Computed values

cubic GeTe (100) surface, 18.0 Å film by DFT (r2SCAN) (remark: doubtful: it includes the strain energy of another functional's geometry) => surface energy 0.10 J/m²
Zr3ScB2C4 in Amm2 by DFT (LDA) (remark: doubtful: it includes the strain energy of another functional's geometry) => formation energy -0.69 eV per atom
Zr2Se3S in Cm, 2D slab, 1 layer by revTPSS (remark: doubtful: it includes the strain energy of another functional's geometry) => formation energy -1.45 eV per atom
InGa2As3 (010) surface in Imm2, 6.2 Å film by SevenNet-l3i5 (machine-learned potential) => surface energy 0.54 J/m²
V2N (110) surface in I41/amd, 5.6 Å film by DFT (PBEsol) => density of states within about 0.2 eV of the Fermi level 1.056 states/eV per atom
InScZnO4 in R3m by DFT (PBEsol) => lattice constant a 3.392 Å, lattice constant c 26.36 Å, density 5.482 g/cm³, mean distance to the nearest neighbour 2.025 Å, shortest distance between two atoms 1.959 Å
InGa3P2Sb2 in Cm by hybrid DFT (HSE06) => theoretical band gap 0.93 eV
HfZr2Se6, S on the Se site in a sheet, 1 in 24 by r²SCAN+rVV10 => ionization energy 5.85 eV